bare Cu(111) versus amorphous HfO2 with 6.7 OH per nm², initial uptake of tetrakis(tert-butoxo)hafnium after the inhibitor bis(dimethylamino)dimethylsilane (100 Pa; a layer with a one-molecule gap in each cell wherever it stays), precursor at 10 Pa by transition-state theory on r2SCAN+rVV10 (no better than guessing on published processes) (remark: this method missed its lab check on sticking probabilities; first steps on ideal surfaces, not a film's selectivity; one patch of a glass that a learned potential made; this approach missed its lab check on selectivity; uptake on HfO2 is rough) => log10 of the uptake rate ratio of Cu(111) to HfO2 at 150 °C 0.0, log10 of the uptake rate ratio of Cu(111) to HfO2 at 250 °C 0.2